Simulation summary

An atomically thin sheet of titanium disulfide (TiS₂) was studied in HSE, where its E_vac − E_CBM equals 5.52 eV. A (112̄0)-oriented surface of In₂CTe [R3m] (d_slab = 6.0 Å) was studied in GGA-PBE, where its ionization potential (IP) equals 4.64 eV. Within Stillinger-Weber (force field), Zn₂Hg₂S₃Se [Pmm2] is found to have a Hill-averaged shear modulus GH of 22.95 GPa, an E_VRH of 62.08 GPa, a frequency of the highest optical mode at Γ in the computed cell of 430.3 cm⁻¹, a Poisson's ratio (Hill) of 0.352, a longitudinal wave velocity of the polycrystalline aggregate of 3.984 km/s and a transverse elastic wave velocity in the polycrystal of 1.901 km/s. Within PBE+U+D3(BJ), a (112̄0)-oriented surface of 3R-LaCuO₂ (d_slab = 5.7 Å) is found to have an ionization potential (IP) of 3.37 eV. Within GGA-PBEsol, P_Ga⁰ in ordered Al₀.₇₅Ga₀.₂₅P [P4̄3m] (32-atom supercell, elemental reference states) is found to have an energy of formation of 2.41 eV. As_Te (next to 3 Re) in MoRe₃S₄Te₄ [R3m] (1 out of 8) was studied in r²SCAN (remark: doubtful: the average over energy may be far from the value at the Fermi level itself, and can even change the other way), where its density of states within about 0.4 eV of the Fermi energy equals 0.220 states/eV per atom. Within GGA-PBE, the (11-20) surface of Li4CdP2 [R-3m] (6.6 Å film) is found to have an E_surf of 0.51 J m-2. Ga₃Al₂P₄As [R3m] was studied in BLYP, where its orientationally averaged effective hole mass (harmonic average) equals 0.226 m₀.